First-principles data

## Cu2PbGeS4 (No. 82)
r2SCAN meta-GGA results
hole eff. mass (directional harmonic avg.): 0.831 m_0

## CdSc2S4 (No. 82), fixed CdAl2S4 cell
SCAN results
hole eff. mass (directional harmonic avg.): 1.963 m_0

## ordered Sn0.25Ge0.25Si0.5O2 (No. 47), +2% biaxial strain parallel to (001)
DFT (PBEsol) results
hole eff. mass (directional harmonic avg.): 1.462 m_0
energy difference ΔE with respect to the unstrained lattice: 14.91 meV/atom
average in-plane stress (tensile positive): 12.67 GPa

## CsBaClBr2 (No. 123)
DFT-LDA results
remark: doubtful
hole eff. mass (directional harmonic avg.): 1.874 m_0

## rock salt MgO, +3% [111] uniaxial strain, lateral dimensions fixed
rSCAN results
hole eff. mass (directional harmonic avg.): 0.871 m_0

## SnPtS4 (No. 164), biaxially strained by +2% in the (0001) plane, cell otherwise fixed
PBE+D3(BJ) results
remark: doubtful
hole eff. mass (directional harmonic avg.): 1.472 m_0

## LuYAl2O6 (No. 121)
DFT (PBEsol) results
hole eff. mass (directional harmonic avg.): 1.016 m_0

## Cd2In2O5 (No. 194), fixed Zn2In2O5 cell
DFT (PBE) results
hole eff. mass (directional harmonic avg.): 1.845 m_0

## NbF5 (No. 87)
r²SCAN+D3(BJ) results
remark: doubtful
hole eff. mass (directional harmonic avg.): 7.886 m_0

## Bi2CrO6 (No. 121)
DFT (PBE) results
remark: doubtful
hole eff. mass (directional harmonic avg.): 2.705 m_0

## AgAlAs2P2 (No. 5)
DFT (PBEsol) results
hole eff. mass (directional harmonic avg.): 0.557 m_0
G_VRH: 27.86 GPa
Young's modulus (Voigt–Reuss–Hill average): 72.13 GPa
Poisson's ratio (Hill): 0.294
vL (polycrystal): 4.505 km s⁻¹

## YTaBr7Cl (No. 1), +2.4% biaxial strain parallel to (100)
optB88-vdW results
remark: doubtful
hole eff. mass (directional harmonic avg.): 1.593 m_0

## Ge2NF (Aem2)
GLLB-SC results
remark: doubtful
hole eff. mass (directional harmonic avg.): 0.799 m_0

## PbSrZr2O6 (No. 65)
WC results
hole eff. mass (directional harmonic avg.): 0.518 m_0

## AlGa3P4 (P-43m), -2.4% biaxial strain in the (001) plane
r2SCAN meta-GGA results
hole eff. mass (directional harmonic avg.): 0.266 m_0
energy difference ΔE with respect to the unstrained lattice: 11.44 meV/atom
average in-plane stress (tensile positive): -3.797 GPa

## PbSnSSe (No. 38), -0.8% strain applied along the [100] axis
r²SCAN+rVV10 results
hole eff. mass (directional harmonic avg.): 0.162 m_0